DFT results

rev-vdW-DF2 run on As2Ga2S3Te3 (R3m), +1% biaxial strain in the (0001) plane (remark: doubtful: the average over energy may be far from the value at the Fermi level itself, and can even change the other way) finished: density of states within about 0.2 eV of the Fermi level = 0.168 states/eV per atom
r²SCAN+D3(BJ) run on monoclinic C6Cl2N2S4 (P2_1/c) finished: shortest distance from Cl to its first shell of neighbours = 1.715 Å, longest distance from Cl to its first shell of neighbours = 1.715 Å
LDA (VWN) run on Fe6GaGe (P4/mmm) finished: density of states within about 0.2 eV of the Fermi level = 0.582 states/eV per atom, spin polarisation near the Fermi level = -65.93 %, largest spin moment on one atom = 2.307 μB
PET-OMAD-S (machine-learned potential) run on MgSiO3 post-perovskite, -2% isotropic strain within the (001) plane finished: energy relative to the unstrained cell = 10.72 meV/atom, mean in-plane stress, positive in tension = -10.90 GPa
HSE06 run on HfSi (P63/mmc) (remark: doubtful: it includes the strain energy of another functional's geometry) finished: energy relative to the Pnma structure = 705.6 meV/atom
MACE-MPA-0+D3(BJ) (machine-learned potential) run on tetragonal Au2Cs3I (P4/mmm) finished: bulk modulus = 14 GPa
r²SCAN+D3(BJ) run on monoclinic C8H6Se2 (P2_1/c), pressurized to 6 GPa (remark: without LO-TO splitting) finished: top optical phonon = 3290 cm-1
r²SCAN+D3(BJ) run on monoclinic Sn3TiSSe7 (Pm), -2.4% isotropic strain within the (001) plane finished: lattice constant a = 6.388 Å, lattice constant b = 3.659 Å, lattice constant c = 12.47 Å, density = 5.633 g/cm³, mean distance to the nearest neighbour = 2.601 Å, shortest distance from Ti to its first shell of neighbours = 2.404 Å
PBEsol run on Fe4Pd3Pt2 (Imm2) finished: net moment = 1.45 μB/atom
r2SCAN run on HfTi2Cr2N5 (R3m), +2.4% biaxial strain in the (0001) plane finished: net moment = 0.53 μB/atom
AK13 run on tetragonal Pb5S2SeTe2 (I4mm), +3% isotropic strain within the (110) plane finished: hole mass (harmonic mean over directions) = 0.335 m_e
GFN1-xTB (tight binding) run on trigonal MoW2S2Se4 (P3m1) (remark: doubtful: it relaxed to a cell whose proportions differ from the given one's by over 8%) finished: volume = 18.8 Å³/atom
DD-r²SCANH run on triclinic AlAgClBr3 (P1) finished: computed band gap = 6.16 eV
PBEsol run on tetragonal HgCdTl4Si2Se8 (P-42m) finished: energy of formation = -0.42 eV/atom
PBEsol run on orthorhombic Ni4FeRu (Pmmm) finished: density of states within about 0.2 eV of the Fermi level = 1.055 states/eV per atom, spin polarisation near the Fermi level = -0.45 %, largest spin moment on one atom = 2.696 μB, orbital moment of the most magnetic element = 0.057 μB
r2SCAN run on Pt2Ni9Ge (I4/mmm), I4/mmm order with 56% unlike pairs finished: computed band gap = 0.00 eV